Within PBEsol on r2SCAN+rVV10 geometries, perovskite SrTiO3 with 1 substitutional In_Ti and 1 interstitial H in 4 formula units (minimum-energy configuration among those sampled, fully optimized, P1 symmetry, a ≤ b ≤ c in pseudocubic notation) (remark: not checked against measurements) is found to have a mean In Born charge Z* parallel to a of 4.11 e, a ⟨Z*bb⟩ of In of 3.42 e, an average Born effective charge of In along the c axis of 4.28 e, a mean O Born charge Z* parallel to a of -2.94 e, a ⟨Z*bb⟩ of O of -2.66 e and an average Born effective charge of O along the c axis of -2.61 e. anatase TiO2 co-doped with 4 In and 4 Ta on Ti sites per 8 formula units (lowest in energy of the arrangements tried, relaxed to σij = 0, P2/c space group, indexed on the ideal anatase cell with a ≤ b) was studied in PBEsol on r2SCAN+rVV10 geometries (remark: not checked against measurements), where its mean In Born charge Z* parallel to a equals 3.89 e, its ⟨Z*bb⟩ of In equals 3.89 e, its average Born effective charge of In along the c axis equals 3.51 e, its mean Ta Born charge Z* parallel to a equals 5.73 e, its ⟨Z*bb⟩ of Ta equals 5.73 e and its average Born effective charge of Ta along the c axis equals 5.72 e.